When the etch step (*O)3Si(CH3) + HCl(g) → (*O)3SiCl + CH4(g) (HCl replacing CH3) on α-cristobalite SiO2(101) with 4.9 single silanols per nm² (1.63 nm² cell) is calculated with r2SCAN+rVV10, the slab HOMO energy vs. vacuum after reaction, with any gas-phase product removed is -8.05 eV, the slab LUMO energy vs. vacuum after reaction, with any gas-phase product removed is -1.54 eV and the Δμ per cell along the outward normal (final minus initial surface, any gaseous product removed) is -0.19 e Å.

When the etch step (*Si)3Si• + SF4(g) → (*Si)3SiF + SF3(g) (the dangling bond taking F from SF4) on (111)-oriented silicon in which every top surface atom carries one H atom (in-plane cell area of 1.15 nm²) is calculated with r2SCAN+rVV10 (remark: its k-points omit Γ, so the gap may be too wide), the highest occupied orbital energy of the initial slab on the absolute vacuum scale is -5.06 eV and the pre-reaction lowest unoccupied energy level of the slab with respect to vacuum is -3.96 eV.